At the r2SCAN meta-GGA level, SrGa₂Ge₂O₈ (space group P2₁/c) shows a density of 4.33 g/cm^3, an energy relative to the most stable decomposition products of -13 meV atom⁻¹ and a cohesive energy of 5.13 eV/atom.
According to r2SCAN meta-GGA, Ba(SCN)₂ (space group C2/c) has a density of 2.75 g/cm^3, an energy relative to the most stable decomposition products of 135 meV atom⁻¹ and a cohesive energy of 5.27 eV/atom.
At the r2SCAN+rVV10 level, Pb₂GeTeSe₂ (space group P3m1) shows a density of 7.53 g/cm^3, an energy relative to the most stable decomposition products of 38 meV atom⁻¹ and a cohesive energy of 3.46 eV/atom.
At the r2SCAN+rVV10 level, MgHgPO4 (space group P1) shows a density of 5.00 g/cm^3, an energy relative to the most stable decomposition products of 69 meV atom⁻¹ and a cohesive energy of 4.73 eV/atom.
At the r2SCAN+rVV10 level, Mg3ZrN (space group P3m1) shows a density of 3.23 g/cm^3, an energy relative to the most stable decomposition products of 85 meV atom⁻¹, a cohesive energy of 3.97 eV/atom and a DOS(EF) of 0.25 per eV per atom.
According to optB88-vdW, SbI₂Cl (space group Immm) has a density of 4.52 g/cm^3.
In the lab, PNCl2 (cyclic tetramer) shows a density of 2.18 g/cm³. At the r2SCAN+D4 level, PNCl2 (space group Pnma) shows a density of 2.07 g/cm^3.
According to r2SCAN meta-GGA, KCuZrSe₃ (space group Cmcm) has a density of 4.90 g/cm^3, an energy relative to the most stable decomposition products of -57 meV atom⁻¹ and a cohesive energy of 4.33 eV/atom.
At the r2SCAN meta-GGA level, Ca₃Cu₄Cd₄ (space group I-43m) shows a density of 5.67 g/cm^3, an energy relative to the most stable decomposition products of 97 meV atom⁻¹, a cohesive energy of 2.54 eV/atom and a DOS(EF) of 0.43 per eV per atom.
At the optB86b-vdW level, Ti₂NS₂I (space group P2₁/m) shows a density of 4.03 g/cm^3 and a DOS(EF) of 0.445 per eV per atom.
According to BEEF-vdW, YbInGa (space group P63mc) has a density of 8.05 g/cm^3 and a DOS(EF) of 0.31 per eV per atom.
At the r2SCAN meta-GGA level, Li₂HF (space group R-3m) shows a density of 1.75 g/cm^3, an energy relative to the most stable decomposition products of 16 meV atom⁻¹ and a cohesive energy of 3.40 eV/atom.